Simulation summary

With rVV10, we obtain for a sheet of Ta2W3S8Se2 in Cm (1 layer) an electron affinity of 5.58 eV.
With PBEsol, we obtain for germanium replacing antimony (5-fold site) in a sheet of InSb2S4F (on 1 of 8 sublattice sites) (remark: doubtful) an electron affinity of 5.19 eV.
Calculations on a (010)-oriented surface of scandium(III) selenide in P21/m (d_slab = 7.6 Å) with r2SCAN+D3(BJ)-ATM yield an electron affinity of 4.31 eV.
Calculations on a (11-20)-oriented surface of KCuTe in P63/mmc (d_slab = 11.0 Å) with LDA yield an electron affinity of 2.74 eV.
Calculations on a (010)-oriented surface of SrAgBiSe3 in P21/m (d_slab = 6.3 Å) with HISS+SOC yield an electron affinity of 4.11 eV.
Calculations on a (100)-oriented surface of Sr2ScO3F in P4/nmm (d_slab = 6.0 Å) with HSE06 yield an electron affinity of 1.20 eV.
Calculations on a sheet of Zr3S2Se3Te with r²SCAN yield an electron affinity of 5.07 eV.
Calculations on the (010) surface of InGa3N2As2 in Cm (7.2 Å film) with HSE06 yield an electron affinity of 4.27 eV.
With PBEsol, we obtain for a (010)-oriented surface of BeZnTe2 in Cm (d_slab = 8.2 Å) an electron affinity of 3.42 eV.
Calculations on a (11-20)-oriented surface of calcium nitride hydride in R-3m (d_slab = 14.1 Å) with BEEF-vdW yield an electron affinity of 2.20 eV.
Calculations on the (11-20) surface of corundum-type In2O3 in R-3c (8.3 Å film) with r2SCAN+rVV10 yield an electron affinity of 5.73 eV. Experimentally, In2O3 (Ia-3) has an electron affinity of 4.45 eV.
Calculations on a sheet of W2Mo3Se10 with LAK yield an electron affinity of 3.72 eV.
Calculations on a (100)-oriented surface of BaLaS2F in P4/nmm (d_slab = 6.3 Å) with HSEsol yield an electron affinity of 3.44 eV.
Calculations on the (010) surface of GeSiN2O in Cc (8.5 Å film) with HSE06 yield an electron affinity of 3.55 eV.
With r²SCAN, we obtain for a (100)-oriented surface of NiBiO4 in I41md (d_slab = 10.0 Å) an electron affinity of 6.80 eV.
Calculations on a sheet of InGa3Se3S in Pm (layer count 1) with r2SCAN+D3(BJ) (remark: doubtful) yield an electron affinity of 3.82 eV.
With r²SCAN, we obtain for a (010)-oriented surface of Ge3Se2Te in P21/m (d_slab = 6.1 Å) an electron affinity of 4.36 eV.
With r2SCAN+D3(BJ), we obtain for a (010)-oriented surface of CuSbSe in Pnma (d_slab = 6.1 Å) an electron affinity of 4.30 eV.
With HSE06, we obtain for a (001) film of cerium(III) sulfide (~8 Å thick) (remark: doubtful) an electron affinity of 3.44 eV.
With HISS, we obtain for a sheet of ZrSnSe4 (remark: doubtful) an electron affinity of 4.30 eV.
Calculations on a (100)-oriented surface of SrScIn in P4/nmm (d_slab = 12.3 Å) with rMS-RPBEl yield an electron affinity of 2.95 eV.
With optPBE-vdW, we obtain for a (010)-oriented surface of MgCu2SiSe3Te in Cm (d_slab = 12.2 Å) an electron affinity of 4.08 eV.
With r²SCAN, we obtain for the (010) surface of Ag2SiSe3 in P21/c (10.3 Å film) an electron affinity of 3.76 eV.
Calculations on a sheet of palladium phosphide sulfide in Pbcn (2 ML) with SCAN+rVV10 yield an electron affinity of 4.53 eV.